InSc2Zr (P4/mmm)
functional: WC
near-Fermi-level density of states (DOS, window half-width ≈ 0.2 eV): 0.966 states/eV per atom
average Fermi velocity: 2.790 10⁵ m/s